DFT results

r²SCAN + T-matrix and Boltzmann transport run on beta-trisilicon tetranitride, B_i, q = +1, defect density 1×10²⁰ cm⁻³, without phonon-carrier scattering, orientational average (remark: this method missed its lab check on dopants that give free carriers; the defect's scattering is probably a little low; this method makes the pure crystal's conductivity far too high) finished: additional thermal resistivity at 300 K = 4.2 m K/kW